Calculated properties

acid-hydrolytic rupture of the Si–N linkage of Si(OH)3-NH2 (a molecular model of silicon nitride) by H3O⁺ in aqueous media, 2 extra explicit H2O, [etchant] = 1 M, associative pathway by LC-ωPBE-D3(BJ)/SMD//B3LYP-D4 (remark: this method missed its lab check; the change with temperature is unreliable; ωB97M-V's Si-N barriers are far below those from measured etch rates) → log10 of the Eyring rate per bond in s⁻¹ (80 °C, 1 mol/L of etchant) 7.5, log10 of the Eyring rate per bond in s⁻¹ (160 °C, 1 mol/L of etchant) 8.6